formula & case & theory & H–H bond-forming distance [Å] & Mayer BO (H-H, forming) \\
\hline
SiH$_3$N(CH$_3$)$_2$ + HBr → SiH$_2$BrN(CH$_3$)$_2$ + H$_2$ TS (protolysis, gas phase) & along the singlet reaction coordinate & ωB97X-D3(BJ) & 0.87 & 0.53 \\